First-principles data

With r²SCAN+rVV10, we obtain for CsVF6 (R-3m) a calculated band-gap energy of 3.55 eV.

Calculations on Si$_3$As$_2$O$_9$ (I$\bar{4}$3m) with r²SCAN+rVV10 yield a calculated band-gap energy of 4.72 eV.